First-principles data

When InMg2PN4 (Pmn21) is calculated with r2SCAN meta-GGA, the high-frequency dielectric constant ε_∞ (r2SCAN) is 4.69.
When La2C3N6 (C2/m) is calculated with r2SCAN meta-GGA, the high-frequency dielectric constant ε_∞ (r2SCAN) is 4.23.
When hexagonal Ga2S3 (P61) is calculated with r2SCAN meta-GGA, the high-frequency dielectric constant ε_∞ (r2SCAN) is 5.46. When Ga2S3 (γ, F-43m) is measured, the electronic permittivity is 5.8 (298 K, infrared reflectivity).
When CdCu2SiSe2S2 (C2) is calculated with r2SCAN meta-GGA, the high-frequency dielectric constant ε_∞ (r2SCAN) is 7.55.
We ran r2SCAN meta-GGA on SrTe3O8 (P42/m) and found that its high-frequency dielectric constant ε_∞ (r2SCAN) is 4.69.
When HgMgTe2 (R3m) is calculated with r2SCAN meta-GGA, the high-frequency dielectric constant ε_∞ (r2SCAN) is 8.44.
We ran r2SCAN meta-GGA on KSb2Se4 (P-1) and found that its high-frequency dielectric constant ε_∞ (r2SCAN) is 9.66.
We ran r2SCAN meta-GGA on IrRbS2 (R-3m) and found that its high-frequency dielectric constant ε_∞ (r2SCAN) is 7.88.
When Tl2TeS4 (P21/c) is calculated with r2SCAN meta-GGA, the high-frequency dielectric constant ε_∞ (r2SCAN) is 7.82.
We ran r2SCAN meta-GGA on CuNbO3 (C2/m) and found that its high-frequency dielectric constant ε_∞ (r2SCAN) is 5.78.
When ZnCdGe2As4 (I-4) is calculated with r2SCAN meta-GGA, the high-frequency dielectric constant ε_∞ (r2SCAN) is 14.61.
When ZrSnO4 (Cmmm) is calculated with r2SCAN meta-GGA, the high-frequency dielectric constant ε_∞ (r2SCAN) is 4.32.